Calculated properties

PET-OMat-S (machine-learned potential) gives CaNi$_3$Si$_2$ (P6/mmm, No. 191) (ε$_{biax}$ = +1% in the (10$\bar{1}$0) plane) an energy relative to the unstrained cell of 2.129 meV/atom and a mean in-plane stress, positive in tension of 2.404 GPa.
PET-OMAD-S (machine-learned potential) predicts that HfMo3N4 (C2/m) (-3% uniaxial strain along [001], other dimensions held) has an energy relative to the unstrained cell of 14.95 meV/atom and a uniaxial stress, positive in tension of -16.05 GPa.
SevenNet-l3i5 (machine-learned potential) predicts that InY$_4$Zn$_3$ (R$\bar{3}$m, No. 166) (ε$_{biax}$ = -1% in the (11$\bar{2}$0) plane) has an energy relative to the unstrained cell of 1.423 meV/atom and a mean in-plane stress, positive in tension of -0.964 GPa.
DFT (PBEsol) gives 4H-elemental silver (-3% [0001] uniaxial strain, lateral dimensions fixed) (remark: doubtful: the k-mesh, or the interpolation on it, may be too coarse) an energy relative to the unstrained cell of 10.25 meV/atom and a uniaxial stress, positive in tension of -6.446 GPa.
MACE-MPA-0 (machine-learned potential) predicts that CuGa$_3$La (I4mm, No. 107) (+2% [110] uniaxial strain) has an energy relative to the unstrained cell of 1.979 meV/atom and a uniaxial stress, positive in tension of 1.592 GPa.
DFT (PBEsol) gives Pt4Ag3Sn (I4/mmm) (+1.2% biaxial strain in the (110) plane) an energy relative to the unstrained cell of 3.719 meV/atom and a mean in-plane stress, positive in tension of 3.058 GPa.
DFT (PBEsol) gives Al$_4$CuRu (P4/mmm, No. 123) (ε$_{biax}$ = +1.5% in the (001) plane) (remark: doubtful) an energy relative to the unstrained cell of 3.464 meV/atom.
PET-MAD-S 1.6 (machine-learned potential) predicts that KLiZn3O4 (Cm) (+1.5% biaxial strain in the (001) plane) has an energy relative to the unstrained cell of 2.221 meV/atom and a mean in-plane stress, positive in tension of 1.904 GPa.
TM gives niobium tetratelluride (P4/mcc, No. 124) (+0.75% [001] uniaxial strain) an energy relative to the unstrained cell of 0.373 meV/atom and a uniaxial stress, positive in tension of 0.616 GPa.
MACE-MPA-0 (machine-learned potential) predicts that AlFeOsTi (F$\bar{4}$3m, No. 216) (ε$_{biax}$ = +3.6% in the (001) plane) has an energy relative to the unstrained cell of 41.35 meV/atom and a mean in-plane stress, positive in tension of 12.40 GPa.
GFN1-xTB (tight binding) gives Al$_5$AsGaP$_5$ (Pmm2, No. 25) (under +4.5% shear between [001] and [010]) an energy relative to the unstrained cell of 6.364 meV/atom and a shear stress of 2.109 GPa.
DFT (r2SCAN) predicts that AuIn2 (Pnma) (-1% biaxial strain in the (010) plane) (remark: doubtful) has an energy relative to the unstrained cell of 1.830 meV/atom.
DFT (r2SCAN) predicts that a free-standing 2D crystal of B$_3$GaN$_2$P$_2$ (+1% in-plane uniaxial strain perpendicular to the shortest lattice vector) has an energy relative to the unstrained cell of 1.185 meV/atom and a uniaxial stress, positive in tension of 1.991 N/m.
EAM (force field) predicts that W2Pt2AlCu (P21/m) (-2% biaxial strain in the (001) plane) has an energy relative to the unstrained cell of 3.927 meV/atom and a mean in-plane stress, positive in tension of -2.233 GPa.
GFN1-xTB (tight binding) predicts that cubic TiS2 (Fd-3m) (+2.25% shear strain between [001] and [110]) has an energy relative to the unstrained cell of 0.744 meV/atom and a shear stress of 0.566 GPa.
DFT (r2SCAN) predicts that PbSeSnTe (Pmm2, No. 25) (ε$_{biax}$ = +2.4% in the (001) plane) has an energy relative to the unstrained cell of 9.194 meV/atom and a mean in-plane stress, positive in tension of 1.929 GPa.
GFN1-xTB (tight binding) predicts that Al$_2$As$_3$Ga$_2$P (P3m1, No. 156) (+1% [0001] uniaxial strain) has an energy relative to the unstrained cell of 0.782 meV/atom and a uniaxial stress, positive in tension of 1.083 GPa.
DFT (r2SCAN) gives Ag$_3$AuCd$_2$O$_8$ (P$\bar{1}$, No. 2) ((010)-plane biaxial strain: -3.6%, cell clamped out of plane) an energy relative to the unstrained cell of 33.58 meV/atom and a mean in-plane stress, positive in tension of -12.70 GPa.
DFT (r2SCAN) predicts that Ru2GeSi (P21) (-1.2% biaxial strain in the (010) plane) has an energy relative to the unstrained cell of 3.543 meV/atom and a mean in-plane stress, positive in tension of -3.424 GPa.
CHGNet 0.3.0 (machine-learned potential) gives LaAu2Li2 (I4/mmm) (-0.8% biaxial strain in the (001) plane) an energy relative to the unstrained cell of 0.471 meV/atom and a mean in-plane stress, positive in tension of -0.443 GPa.
MACE-MPA-0 (machine-learned potential) gives Cr3Si (Pm-3n) (+3% biaxial strain in the (001) plane, other dimensions held) an energy relative to the unstrained cell of 33.38 meV/atom and a mean in-plane stress, positive in tension of 14.50 GPa.
rVV10 predicts that C$_5$H$_4$N$_2$O$_3$S$_2$ (P$\bar{1}$, No. 2) ((001)-plane biaxial strain: -3.6%, cell clamped out of plane) has an energy relative to the unstrained cell of 8.114 meV/atom and a mean in-plane stress, positive in tension of -3.745 GPa.
PET-OMat-S+D3(BJ) (machine-learned potential) gives Al$_2$In$_3$PSb$_4$ (Cm, No. 8) (under +4.5% shear between [010] and [001]) an energy relative to the unstrained cell of 4.310 meV/atom and a shear stress of 0.984 GPa.
SOGGA11 predicts that Cd$_6$S$_2$SeTe$_3$ (P3m1, No. 156) (ε$_{biax}$ = -2.4% in the (10$\bar{1}$0) plane) has an energy relative to the unstrained cell of 8.801 meV/atom and a mean in-plane stress, positive in tension of -1.486 GPa.
DFT (PBEsol) predicts that nickel germanide (P2$_1$3, No. 198) (-1% [111] uniaxial strain) has an energy relative to the unstrained cell of 0.571 meV/atom and a uniaxial stress, positive in tension of -1.316 GPa.
PET-OMAD-S (machine-learned potential) predicts that orthorhombic calcium zirconium oxide (Pnma, No. 62) (+0.8% [010] uniaxial strain) has an energy relative to the unstrained cell of 0.593 meV/atom and a uniaxial stress, positive in tension of 1.861 GPa.
SOGGA11 predicts that Mg3Sn3Se2Te4 (C2/m) (+3% uniaxial strain along [001]) has an energy relative to the unstrained cell of 3.461 meV/atom and a uniaxial stress, positive in tension of 1.424 GPa.
SevenNet-0 (machine-learned potential) gives Ag$_2$BiIn$_5$Ni$_2$ (P3m1, No. 156) (ε$_{biax}$ = +1.5% in the (0001) plane) an energy relative to the unstrained cell of 2.227 meV/atom and a mean in-plane stress, positive in tension of 1.089 GPa.
MEAM (force field) gives AlNi (C2/m, No. 12) (ε$_{biax}$ = +1.5% in the (001) plane) (remark: doubtful: it relaxed to a cell whose proportions differ from the given one's by over 8%) an energy relative to the unstrained cell of 4.613 meV/atom and a mean in-plane stress, positive in tension of 3.667 GPa.
DFT (r2SCAN) gives CdBiAsO5 (P-1) (-1.5% biaxial strain in the (001) plane) an energy relative to the unstrained cell of 2.795 meV/atom and a mean in-plane stress, positive in tension of -1.834 GPa.
hybrid DFT (HSE06) predicts that Ni$_2$SeTeY$_7$ (Imm2, No. 44) (-1% [001] uniaxial strain) has an energy relative to the unstrained cell of 0.531 meV/atom and a uniaxial stress, positive in tension of -0.705 GPa.
DFT (r2SCAN) gives Ba$_2$Bi$_2$O$_7$ (C2/m, No. 12) (ε$_{biax}$ = -1.2% in the (010) plane) an energy relative to the unstrained cell of 1.281 meV/atom and a mean in-plane stress, positive in tension of -0.605 GPa.